DFT results

| Crystal | Symmetry | Case | Theory | Remark | Result |
|---|---|---|---|---|---|
| alpha-germanium(II) telluride | R3m | ε_biax = +3% in the (0001) plane | MACE-MPA-0 (machine-learned potential) | - | strain energy 10.88 meV per atom; half-trace of the in-plane stress tensor (compression negative) 2.031 GPa |
| wurtzite LiBr | P63mc | -3% uniaxial strain along [1-100] | PET-MAD-S 1.6 (machine-learned potential) | - | strain energy 1.260 meV per atom; applied uniaxial stress (σ > 0 for tension) -0.521 GPa |
| rhombohedral ZrGeSi4N8 | R3m | (11-20) in-plane biaxial strain of +2%, no out-of-plane cell relaxation | SevenNet-l3i5+D3(BJ) (machine-learned potential) | - | strain energy 13.01 meV per atom; half-trace of the in-plane stress tensor (compression negative) 10.37 GPa |
| ScInN2 | P4/mmm | -1% uniaxial strain along [001] | PET-MAD-S 1.6 (machine-learned potential) | - | strain energy 0.994 meV per atom; applied uniaxial stress (σ > 0 for tension) -2.708 GPa |
| cubic Cu4Zn4AsP3 | P-43m | ε_biax = +1.5% in the (001) plane | r2SCAN+rVV10 | doubtful | strain energy 1.918 meV per atom |
| rock-salt nickelous oxide | - | ε_biax = -1% in the (001) plane | rigid-ion Morse (force field) | not the ground state | strain energy 2.316 meV per atom; half-trace of the in-plane stress tensor (compression negative) -4.150 GPa |
| trigonal CdZnO2 | P3m1 | (10-10) in-plane biaxial strain of +1.5%, no out-of-plane cell relaxation | revPBE+D3 | - | strain energy 4.705 meV per atom; half-trace of the in-plane stress tensor (compression negative) 3.331 GPa |
| InAlP2 | R3m | +1% biaxial strain in the (0001) plane | PET-OMat-S (machine-learned potential) | - | strain energy 2.203 meV per atom; half-trace of the in-plane stress tensor (compression negative) 1.462 GPa |
| orthorhombic ZrSi2O6 | C222 | -1% uniaxial strain parallel to [010] | PET-OMat-S (machine-learned potential) | - | strain energy 0.387 meV per atom; applied uniaxial stress (σ > 0 for tension) -0.694 GPa |
| tetragonal ZrTi3O8 | P-4m2 | +3% uniaxial strain parallel to [001] | rigid-ion Morse (force field) | - | strain energy 5.449 meV per atom; applied uniaxial stress (σ > 0 for tension) 4.647 GPa |
| rhombohedral barium metatitanate | - | ε_biax = +3% in the (0001) plane | PBE | - | strain energy 18.66 meV per atom; half-trace of the in-plane stress tensor (compression negative) 6.680 GPa |
| SiGe9 | Imm2 | -1.5% biaxial strain in the (100) plane | SevenNet-l3i5 (machine-learned potential) | - | strain energy 3.784 meV per atom; half-trace of the in-plane stress tensor (compression negative) -1.741 GPa |
| rutile TiO2 | P42/mnm | +3.6% biaxial strain in the (001) plane | Buckingham (force field) | - | strain energy 34.20 meV per atom; half-trace of the in-plane stress tensor (compression negative) 14.19 GPa |
| fresnoite (Ba2TiSi2O8) | - | ε_biax = +4.5% in the (001) plane | MACE-MPA-0 (machine-learned potential) | - | strain energy 40.00 meV per atom; half-trace of the in-plane stress tensor (compression negative) 9.092 GPa |
| rhombohedral Mg2TiGeO6 | R3 | ε_biax = -0.8% in the (10-10) plane | rigid-ion Morse (force field) | - | strain energy 1.369 meV per atom; half-trace of the in-plane stress tensor (compression negative) -2.695 GPa |
| HfTiMo2CN3 | P3m1 | +1.2% uniaxial strain along [1-100] | PET-OMAD-S (machine-learned potential) | - | strain energy 1.780 meV per atom; applied uniaxial stress (σ > 0 for tension) 4.639 GPa |
| trigonal Ag3In | P-3m1 | ε_biax = -2.4% in the (0001) plane | PBEsol | - | strain energy 11.94 meV per atom; half-trace of the in-plane stress tensor (compression negative) -4.559 GPa |
| tetragonal chromous oxide | P42/mmc | ε_biax = -1.6% in the (001) plane | CHGNet 0.3.0 (machine-learned potential) | - | strain energy 2.796 meV per atom; half-trace of the in-plane stress tensor (compression negative) -2.244 GPa |
| trigonal Hf2ZrTiSe8 | P-3m1 | ε_biax = +1.2% in the (0001) plane | optB88-vdW | - | strain energy 2.947 meV per atom; half-trace of the in-plane stress tensor (compression negative) 1.512 GPa |
| trigonal Ti3Nb3Al2C4 | P-3m1 | (0001) in-plane biaxial strain of +3%, no out-of-plane cell relaxation | MACE-MPA-0 (machine-learned potential) | - | strain energy 33.36 meV per atom; half-trace of the in-plane stress tensor (compression negative) 12.62 GPa |
| trigonal Co2NiSi6 | P-3m1 | ε_biax = -1% in the (0001) plane | PET-OMat-S (machine-learned potential) | - | strain energy 2.190 meV per atom; half-trace of the in-plane stress tensor (compression negative) -2.726 GPa |
| rhombohedral Li2TaNbO6 | R3 | ε_biax = -0.5% in the (0001) plane | PET-OMat-S+D3(BJ) (machine-learned potential) | - | strain energy 0.579 meV per atom; half-trace of the in-plane stress tensor (compression negative) -1.639 GPa |
| Sr2HfSnO6 | I4/m | -3% uniaxial strain along [110] | SevenNet-l3i5 (machine-learned potential) | - | strain energy 9.419 meV per atom; applied uniaxial stress (σ > 0 for tension) -7.397 GPa |
| orthorhombic Nb2WMo | Pmm2 | (001) in-plane biaxial strain of +2%, no out-of-plane cell relaxation | MACE-MPA-0 (machine-learned potential) | - | strain energy 22.02 meV per atom; half-trace of the in-plane stress tensor (compression negative) 9.775 GPa |